First-principles data

According to r2SCAN+rVV10, the removal of one surface atom as SiF2(g) on Si(100) 2×1 with both atoms of every dimer bearing one H, after 2.5 HF per nm² have adsorbed (surface unit cell of 1.18 nm²) (remark: not checked against measurements; a rebuilt layer, which a real surface needn't reach; an upper bound) has an E_removal (easiest site found, any ligands from the surface) of 2.25 eV.
According to rev-vdW-DF2//r2SCAN+rVV10, the removal of one surface atom as Al(g) on Al(100) surface carrying 0.8 adsorbed fluorine atoms per nm², with no termination before adsorption (surface unit cell of 1.27 nm²) (remark: not checked against measurements; an upper bound) has an E_removal (easiest site found, any ligands from the surface) of 3.66 eV.
At the RPBE//r2SCAN+rVV10 level, the removal of one surface atom as CuBr2(g) on Cu(110) surface carrying 11.2 adsorbed bromine atoms per nm², with no termination before adsorption (surface unit cell of 0.72 nm²) (remark: not checked against measurements; a rebuilt layer, which a real surface needn't reach; an upper bound) shows an E_removal (easiest site found, any ligands from the surface) of 0.72 eV.
According to r2SCAN+rVV10, the removal of one surface atom as AlI3(g) on initially bare NiAl(110), after adsorbing 13.0 I per nm² (0.92 nm² cell) (remark: not checked against measurements; a rebuilt layer, which a real surface needn't reach; an upper bound) has an E_removal (easiest site found, any ligands from the surface) of 0.02 eV.
According to rev-vdW-DF2//r2SCAN+rVV10, the removal of one surface atom as H2O(g) on rearranged OH-terminated amorphous InGaZnO4 after adsorption of 1.7 HCl/nm² (surface unit cell of 1.16 nm²) (remark: not checked against measurements; a rebuilt layer, which a real surface needn't reach; an upper bound; one patch of a glass that a learned potential made) has an E_removal (easiest site found, any ligands from the surface) of 0.95 eV.
At the RPBE//r2SCAN+rVV10 level, the removal of one surface atom as ZnF2(g) on restructured pre-fluorinated wurtzite ZnO(10-10) carrying F, following adsorption of 3.0 HF nm⁻² (surface unit cell of 1.34 nm²) (remark: not checked against measurements; a rebuilt layer, which a real surface needn't reach; an upper bound) shows an E_removal (easiest site found, any ligands from the surface) of 1.90 eV.
At the HSE06//r2SCAN+rVV10 level, the removal of one surface atom as GeCl4(g) on initially bare Si0.5Ge0.5(100), with buckled dimers (p(2×2)), after adsorbing 4.9 HCl per nm² (surface unit cell of 1.23 nm²) (remark: not checked against measurements; a rebuilt layer, which a real surface needn't reach; an upper bound; one random arrangement of the alloy) shows an E_removal (easiest site found, any ligands from the surface) of 4.04 eV.
According to r2SCAN+rVV10, the removal of one surface atom as NiI2(g) on I/NiSi(010) (coverage 7.1 atoms nm⁻², clean starting surface, Pnma cell with b shortest) (surface unit cell of 1.13 nm²) (remark: not checked against measurements; a rebuilt layer, which a real surface needn't reach; an upper bound; the starting surface has a lower form) has an E_removal (easiest site found, any ligands from the surface) of 3.96 eV.
According to r2SCAN+rVV10, the removal of one surface atom as SiF4(g) on rearranged form of amorphous Si3N4 with NH2 and NH, after adsorbing 5.2 HF per nm² (1.16 nm² cell) (remark: not checked against measurements; a rebuilt layer, which a real surface needn't reach; an upper bound; one patch of a glass that a learned potential made) has an E_removal (easiest site found, any ligands from the surface) of 7.63 eV.
According to r2SCAN+rVV10, the removal of one surface atom as RuO4(g) on initially bare Ru(10-10), after adsorbing 13.1 O per nm² (0.92 nm² cell) (remark: not checked against measurements; an upper bound; r2SCAN+rVV10's magnetism here may be an artefact) has an E_removal (easiest site found, any ligands from the surface) of 6.67 eV.
At the r2SCAN+rVV10 level, the removal of one surface atom as NO(g) on initially bare TiN(100) after replacing 11.2 N per nm² with O (surface unit cell of 0.71 nm²) (remark: not checked against measurements; an upper bound; the slab may be too thin) shows an E_removal (easiest site found, any ligands from the surface) of 10.15 eV.
At the r2SCAN+rVV10 level, the removal of one surface atom as H2O(g) on rearranged OH-terminated amorphous Al2O3 after adsorption of 7.2 HF/nm² (surface unit cell of 1.11 nm²) (remark: not checked against measurements; a rebuilt layer, which a real surface needn't reach; an upper bound; one patch of a glass that a learned potential made) shows an E_removal (easiest site found, any ligands from the surface) of 0.78 eV.
According to rev-vdW-DF2//r2SCAN+rVV10, the removal of one surface atom as NH3(g) on HCl-adsorbed GaN(10-10) (surface density 3.0 HCl nm⁻², no preadsorbed species) (surface unit cell of 0.99 nm²) (remark: not checked against measurements; an upper bound) has an E_removal (easiest site found, any ligands from the surface) of 5.52 eV.
At the RPBE//r2SCAN+rVV10 level, the removal of one surface atom as H2O(g) on HF/m-ZrO2(-111) at a coverage of 6.8 HF per nm², starting from the clean surface (surface unit cell of 1.33 nm²) (remark: not checked against measurements; a rebuilt layer, which a real surface needn't reach; an upper bound) shows an E_removal (easiest site found, any ligands from the surface) of 0.77 eV.
According to r2SCAN+rVV10, the removal of one surface atom as H2O(g) on HF-modified α-MoO3(010) (3.1 molecules/nm² adsorbed on the bare surface) (surface unit cell of 1.29 nm²) (remark: not checked against measurements; an upper bound; the slab may be too thin) has an E_removal (easiest site found, any ligands from the surface) of 1.02 eV.
At the r2SCAN+rVV10 level, the removal of one surface atom as AlF3(g) on AlN(10-10), with one F on each top Al and one H on each top N, after replacing 2.2 N per nm² by 3 F each (surface unit cell of 0.93 nm²) (remark: not checked against measurements; a rebuilt layer, which a real surface needn't reach; an upper bound) shows an E_removal (easiest site found, any ligands from the surface) of 2.66 eV.
According to rev-vdW-DF2//r2SCAN+rVV10, the removal of one surface atom as MoO3(g) on single-layer MoS2 sheet with 11.5 sulfur atoms removed per square nanometer and 2 O put in place of each (surface unit cell of 1.40 nm²) (remark: not checked against measurements; a rebuilt layer, which a real surface needn't reach; an upper bound) has an E_removal (easiest site found, any ligands from the surface) of 5.53 eV.
At the RPBE//r2SCAN+rVV10 level, the removal of one surface atom as HfCl4(g) on hydroxylated monoclinic HfO2(-111), with 2.3 terminal OH and 2.3 bridging OH per nm², after replacing 4.6 OH per nm² by Cl (surface unit cell of 1.31 nm²) (remark: not checked against measurements; an upper bound) shows an E_removal (easiest site found, any ligands from the surface) of 3.53 eV.
According to r2SCAN+rVV10, the removal of one surface atom as Ni(g) on Ni(111) surface carrying 9.6 adsorbed chlorine atoms per nm², with no termination before adsorption (surface unit cell of 0.62 nm²) (remark: not checked against measurements; an upper bound) has an E_removal (easiest site found, any ligands from the surface) of 5.12 eV.
According to r2SCAN+rVV10, the removal of one surface atom as Ru(g) on clean RuAl(110) surface after uptake of 12.0 F atoms/nm² (surface unit cell of 1.00 nm²) (remark: not checked against measurements; a rebuilt layer, which a real surface needn't reach; an upper bound; r2SCAN+rVV10's magnetism here may be an artefact) has an E_removal (easiest site found, any ligands from the surface) of 7.65 eV.
At the rev-vdW-DF2//r2SCAN+rVV10 level, the removal of one surface atom as H2O(g) on rearranged form of hydroxylated hexagonal La2O3(0001), with OH, after adsorbing 3.3 HF per nm² (1.20 nm² cell) (remark: not checked against measurements; a rebuilt layer, which a real surface needn't reach; an upper bound) shows an E_removal (easiest site found, any ligands from the surface) of 1.16 eV.
At the RPBE//r2SCAN+rVV10 level, the removal of one surface atom as TiF4(g) on rearranged form of fluorinated rutile TiO2(110), with terminal F and bridging F, after replacing 5.2 O per nm² by 2 F each (surface unit cell of 1.15 nm²) (remark: not checked against measurements; a rebuilt layer, which a real surface needn't reach; an upper bound; sensitive to the slab's thickness) shows an E_removal (easiest site found, any ligands from the surface) of -0.39 eV.
At the rev-vdW-DF2//r2SCAN+rVV10 level, the removal of one surface atom as Mo(g) on Mo(100) surface carrying 2.5 adsorbed chlorine atoms per nm², with no termination before adsorption (surface unit cell of 0.79 nm²) (remark: not checked against measurements; an upper bound; r2SCAN+rVV10's magnetism here may be an artefact) shows an E_removal (easiest site found, any ligands from the surface) of 7.12 eV.
At the RPBE//r2SCAN+rVV10 level, the removal of one surface atom as CH4(g) on 4H-SiC(0001), with one H on each top Si atom, after adsorbing 12.2 H per nm² (0.98 nm² cell) (remark: not checked against measurements; a rebuilt layer, which a real surface needn't reach; an upper bound; on the hexagonally stacked one of this polytype's two terraces) shows an E_removal (easiest site found, any ligands from the surface) of -0.81 eV.
At the RPBE//r2SCAN+rVV10 level, the removal of one surface atom as Pt(g) on Pt(111) surface carrying 7.5 adsorbed oxygen atoms per nm², with no termination before adsorption (surface unit cell of 0.80 nm²) (remark: not checked against measurements; a rebuilt layer, which a real surface needn't reach; an upper bound; r2SCAN+rVV10's magnetism here may be an artefact) shows an E_removal (easiest site found, any ligands from the surface) of 4.84 eV.
At the r2SCAN+rVV10 level, the removal of one surface atom as InH(g) on clean InP(110) surface after uptake of 5.4 H atoms/nm² (surface unit cell of 1.47 nm²) (remark: not checked against measurements; an upper bound) shows an E_removal (easiest site found, any ligands from the surface) of 4.05 eV.
At the rev-vdW-DF2//r2SCAN+rVV10 level, the removal of one surface atom as CO(g) on initially bare diamond(100), with symmetric dimers (2×1), after adsorbing 15.8 O per nm² (1.01 nm² cell) (remark: not checked against measurements; a rebuilt layer, which a real surface needn't reach; an upper bound; r2SCAN+rVV10's magnetism here may be an artefact) shows an E_removal (easiest site found, any ligands from the surface) of 2.74 eV.
At the RPBE//r2SCAN+rVV10 level, the removal of one surface atom as YCl3(g) on initially bare bixbyite Y2O3(111), after replacing 1.5 O per nm² by 2 Cl each (1.94 nm² cell) (remark: not checked against measurements; an upper bound) shows an E_removal (easiest site found, any ligands from the surface) of 5.74 eV.
According to RPBE//r2SCAN+rVV10, the removal of one surface atom as GaF3(g) on HF-adsorbed GaAs(110) (surface density 8.9 HF nm⁻², no preadsorbed species) (surface unit cell of 1.35 nm²) (remark: not checked against measurements; an upper bound) has an E_removal (easiest site found, any ligands from the surface) of 2.61 eV.
According to r2SCAN+rVV10, the removal of one surface atom as IrI3(g) on Ir(111) surface carrying 7.9 adsorbed iodine atoms per nm², with no termination before adsorption (surface unit cell of 0.76 nm²) (remark: not checked against measurements; an upper bound) has an E_removal (easiest site found, any ligands from the surface) of 5.74 eV.
According to RPBE//r2SCAN+rVV10, the removal of one surface atom as H2O(g) on α-cristobalite SiO2(101) with 4.9 F per nm², after adsorbing 1.2 HF per nm² (1.63 nm² cell) (remark: not checked against measurements; a rebuilt layer, which a real surface needn't reach; an upper bound) has an E_removal (easiest site found, any ligands from the surface) of -0.31 eV.
According to rev-vdW-DF2//r2SCAN+rVV10, the removal of one surface atom as Pd(g) on initially bare Pd(111), after adsorbing 7.6 H per nm² (0.79 nm² cell) (remark: not checked against measurements; an upper bound; its electronic state is in doubt; r2SCAN+rVV10's magnetism here may be an artefact) has an E_removal (easiest site found, any ligands from the surface) of 4.99 eV.